First-principles data

| Compound | Symmetry | System | Theory | Shortest chlorine-platinum distance [Å] | Shortest chlorine-aluminum distance [Å] |
|---|---|---|---|---|---|
| PtAl$_{2}$ (platinum dialuminide) | Fm$\bar{3}$m, no. 225 | interstitial Cl (Cl$_{i}$), another low-energy configuration, substitutional Cl on the Al sublattice with the ejected Al left off-lattice, Cl with 4 Pt and 4 Al neighbors and 0.41 Å from the closest Al site of the perfect crystal | r²SCAN | 2.44 | 2.81 |